DFT results

optB88-vdW//rev-vdW-DF2 gives CHC(O)O* dissociation into CO$_2$* and CH* on Ru(10$\bar{1}$1) (remark: the same calculation in rev-vdW-DF2 missed its lab check) an energy barrier for the surface reaction from the adsorbed initial state of 0.69 eV.
PBE0-D3(BJ)//ωB97X-D3(BJ) gives the electron-induced heterolytic cleavage SnOCl → SnO⁺ + Cl⁻ in the gas phase (remark: not checked against measurements) a thermochemical threshold E$_{th}$(0 K) of 8.00 eV.
r2SCAN+rVV10//rev-vdW-DF2 predicts that the reaction Ti(CH3)Br3* + H* → TiBr3* + CH4* on Al-terminated γ-TiAl(110) (remark: the same calculation in rev-vdW-DF2 missed its lab check; a much lower path may exist; the slab's lower magnetic state isn't used) has an activation energy relative to the separately adsorbed reactants of 1.56 eV.
scalar-relativistic r2SCAN gives a pair of neutral Li and Si atoms in vacuum (lowest electronic state found) an E(HOMO) at a distance of 0.6 Å of -5.30 eV, an E(HOMO) at a distance of 0.7 Å of -5.28 eV, an E(HOMO) at a distance of 0.8 Å of -5.21 eV, an E(HOMO) at a distance of 0.9 Å of -5.07 eV, an E(HOMO) at a distance of 1 Å of -4.90 eV and an E(HOMO) at a distance of 1.1 Å of -4.70 eV.